Calculated properties

## spinel cobalt(II) chromite
r2SCAN+U results
noncollinear (NCL) energy gain ΔE vs. the lowest collinear (CL) state: 0.0 meV per magnetic atom
energy lowering due to spin noncollinearity with the structure frozen: 0.0 meV per magnetic atom
noncoplanar stabilization energy relative to the most stable coplanar or collinear spin configuration: 0.0 meV per magnetic atom
energy gain of the lowest magnetic state found (collinear or noncollinear) over the trial's own order: 0.0 meV per magnetic atom
resultant moment per magnetic site with spin orientations relaxed: 1.00 μB
magnetisation with non-collinear order allowed: 0.48 T

## VGaMn3Se8 in R3m
r²SCAN results
noncollinear (NCL) energy gain ΔE vs. the lowest collinear (CL) state: 0.0 meV per magnetic atom
energy lowering due to spin noncollinearity with the structure frozen: 0.0 meV per magnetic atom
noncoplanar stabilization energy relative to the most stable coplanar or collinear spin configuration: 0.0 meV per magnetic atom
energy gain of the lowest magnetic state found (collinear or noncollinear) over the trial's own order: 40.6 meV per magnetic atom
resultant moment per magnetic site with spin orientations relaxed: 3.25 μB
magnetisation with non-collinear order allowed: 0.52 T

## orthorhombic nickel orthoarsenate
r2SCAN+U results
noncollinear (NCL) energy gain ΔE vs. the lowest collinear (CL) state: 0.0 meV per magnetic atom
energy lowering due to spin noncollinearity with the structure frozen: 0.0 meV per magnetic atom
noncoplanar stabilization energy relative to the most stable coplanar or collinear spin configuration: 0.0 meV per magnetic atom
energy gain of the lowest magnetic state found (collinear or noncollinear) over the trial's own order: 1.6 meV per magnetic atom
resultant moment per magnetic site with spin orientations relaxed: 0.00 μB
magnetisation with non-collinear order allowed: 0.00 T

## Mn3Ni in P63/mmc
r²SCAN results
noncollinear (NCL) energy gain ΔE vs. the lowest collinear (CL) state: 19.7 meV per magnetic atom
energy lowering due to spin noncollinearity with the structure frozen: 31.1 meV per magnetic atom
noncoplanar stabilization energy relative to the most stable coplanar or collinear spin configuration: 0.0 meV per magnetic atom
energy gain of the lowest magnetic state found (collinear or noncollinear) over the trial's own order: 19.7 meV per magnetic atom
angle between the nearest non-collinear spins: 120 degrees
resultant moment per magnetic site with spin orientations relaxed: 0.00 μB

## Mn2DySiC in Cmcm
r²SCAN results
noncollinear (NCL) energy gain ΔE vs. the lowest collinear (CL) state: 20.2 meV per magnetic atom
energy lowering due to spin noncollinearity with the structure frozen: 26.6 meV per magnetic atom
noncoplanar stabilization energy relative to the most stable coplanar or collinear spin configuration: 0.0 meV per magnetic atom
energy gain of the lowest magnetic state found (collinear or noncollinear) over the trial's own order: 20.2 meV per magnetic atom
angle between the nearest non-collinear spins: 97 degrees
energy of the FM state above the lowest magnetic order (collinear or noncollinear): 43 meV per magnetic atom

## WMn3O6 in R-3
r²SCAN results
noncollinear (NCL) energy gain ΔE vs. the lowest collinear (CL) state: 0.6 meV per magnetic atom
energy lowering due to spin noncollinearity with the structure frozen: 1.0 meV per magnetic atom
noncoplanar stabilization energy relative to the most stable coplanar or collinear spin configuration: 0.0 meV per magnetic atom
energy gain of the lowest magnetic state found (collinear or noncollinear) over the trial's own order: 0.6 meV per magnetic atom
angle between the nearest non-collinear spins: 74 degrees
resultant moment per magnetic site with spin orientations relaxed: 0.00 μB

## Mn3Ca2O8 in C2/m
r²SCAN results
noncollinear (NCL) energy gain ΔE vs. the lowest collinear (CL) state: 0.0 meV per magnetic atom
energy lowering due to spin noncollinearity with the structure frozen: 0.0 meV per magnetic atom
noncoplanar stabilization energy relative to the most stable coplanar or collinear spin configuration: 0.0 meV per magnetic atom
energy gain of the lowest magnetic state found (collinear or noncollinear) over the trial's own order: 0.0 meV per magnetic atom
resultant moment per magnetic site with spin orientations relaxed: 0.00 μB
magnetisation with non-collinear order allowed: 0.00 T

## Os3MnY2 in P63/mmc
r²SCAN results
noncollinear (NCL) energy gain ΔE vs. the lowest collinear (CL) state: 0.0 meV per magnetic atom
energy lowering due to spin noncollinearity with the structure frozen: 0.0 meV per magnetic atom
noncoplanar stabilization energy relative to the most stable coplanar or collinear spin configuration: 0.0 meV per magnetic atom
energy gain of the lowest magnetic state found (collinear or noncollinear) over the trial's own order: 0.0 meV per magnetic atom
resultant moment per magnetic site with spin orientations relaxed: 0.00 μB
magnetisation with non-collinear order allowed: 0.00 T

## FeMn2Ge3 in Cmmm
r²SCAN results
noncollinear (NCL) energy gain ΔE vs. the lowest collinear (CL) state: 0.0 meV per magnetic atom
energy lowering due to spin noncollinearity with the structure frozen: 0.0 meV per magnetic atom
noncoplanar stabilization energy relative to the most stable coplanar or collinear spin configuration: 0.0 meV per magnetic atom
energy gain of the lowest magnetic state found (collinear or noncollinear) over the trial's own order: 0.0 meV per magnetic atom
resultant moment per magnetic site with spin orientations relaxed: 2.07 μB
magnetisation with non-collinear order allowed: 0.81 T

## Fe2MnAl in I4/mmm
r²SCAN results
noncollinear (NCL) energy gain ΔE vs. the lowest collinear (CL) state: 42.1 meV per magnetic atom
energy lowering due to spin noncollinearity with the structure frozen: 39.8 meV per magnetic atom
noncoplanar stabilization energy relative to the most stable coplanar or collinear spin configuration: 0.0 meV per magnetic atom
energy gain of the lowest magnetic state found (collinear or noncollinear) over the trial's own order: 42.1 meV per magnetic atom
angle between the nearest non-collinear spins: 60 degrees
resultant moment per magnetic site with spin orientations relaxed: 0.00 μB

## Sc2MnSe4 in Fd-3m
r²SCAN results
noncollinear (NCL) energy gain ΔE vs. the lowest collinear (CL) state: 0.0 meV per magnetic atom
energy lowering due to spin noncollinearity with the structure frozen: 0.0 meV per magnetic atom
noncoplanar stabilization energy relative to the most stable coplanar or collinear spin configuration: 0.0 meV per magnetic atom
energy gain of the lowest magnetic state found (collinear or noncollinear) over the trial's own order: 0.0 meV per magnetic atom
resultant moment per magnetic site with spin orientations relaxed: 0.00 μB
magnetisation with non-collinear order allowed: 0.00 T

## IrMn3Sc2 in C2/m
r²SCAN results
noncollinear (NCL) energy gain ΔE vs. the lowest collinear (CL) state: 0.0 meV per magnetic atom
energy lowering due to spin noncollinearity with the structure frozen: 0.0 meV per magnetic atom
noncoplanar stabilization energy relative to the most stable coplanar or collinear spin configuration: 0.0 meV per magnetic atom
energy gain of the lowest magnetic state found (collinear or noncollinear) over the trial's own order: 0.0 meV per magnetic atom
resultant moment per magnetic site with spin orientations relaxed: 0.77 μB
magnetisation with non-collinear order allowed: 0.28 T

## Cu2TcCl6 in R-3
r2SCAN+rVV10 results
noncollinear (NCL) energy gain ΔE vs. the lowest collinear (CL) state: 0.6 meV per magnetic atom
energy lowering due to spin noncollinearity with the structure frozen: 0.9 meV per magnetic atom
noncoplanar stabilization energy relative to the most stable coplanar or collinear spin configuration: 0.0 meV per magnetic atom
energy gain of the lowest magnetic state found (collinear or noncollinear) over the trial's own order: 0.6 meV per magnetic atom
angle between the nearest non-collinear spins: 120 degrees
resultant moment per magnetic site with spin orientations relaxed: 0.00 μB

## FeTaB in P-62m
r²SCAN results
noncollinear (NCL) energy gain ΔE vs. the lowest collinear (CL) state: 16.9 meV per magnetic atom
energy lowering due to spin noncollinearity with the structure frozen: 18.2 meV per magnetic atom
noncoplanar stabilization energy relative to the most stable coplanar or collinear spin configuration: 0.0 meV per magnetic atom
energy gain of the lowest magnetic state found (collinear or noncollinear) over the trial's own order: 16.9 meV per magnetic atom
angle between the nearest non-collinear spins: 120 degrees
resultant moment per magnetic site with spin orientations relaxed: 0.00 μB

## manganese gallium nitride in Pm-3m
r²SCAN results
noncollinear (NCL) energy gain ΔE vs. the lowest collinear (CL) state: 44.2 meV per magnetic atom
energy lowering due to spin noncollinearity with the structure frozen: 56.1 meV per magnetic atom
noncoplanar stabilization energy relative to the most stable coplanar or collinear spin configuration: 0.0 meV per magnetic atom
energy gain of the lowest magnetic state found (collinear or noncollinear) over the trial's own order: 72.9 meV per magnetic atom
angle between the nearest non-collinear spins: 120 degrees
resultant moment per magnetic site with spin orientations relaxed: 0.00 μB